Simulation summary

compound & symmetry & functional & density of states within about 0.4 eV of the Fermi level [states/eV per atom] \\
\hline
ZrNbVN3 & P-3m1 & HSE06 & 0.280 \\